Calculated properties

Formula & System & Method & Remark & Reaction energy with the products still adsorbed, referenced to the separated reactants [eV] & Overall energy change of reaction from isolated reactants to isolated products [eV] \\
\hline
a-HfO$_2$ with an OH site density of 6.7 sites/nm² & reaction O-H* + HfCp(OMe)3 → O-Hf(C5H5)(OMe)2* + MeOH (HfCp(OMe)3 = (cyclopentadienyl)trimethoxohafnium) at a full inhibitor layer of aniline (bound by aniline + OH* → C6H6N* + H2O; 4.2 per nm²), supercell area of 1.19 nm² & r2SCAN+rVV10 & not checked against measurements; a surface atom is drawn up, over an unknown barrier; one patch of a glass that a learned potential made & 0.76 & 1.40 \\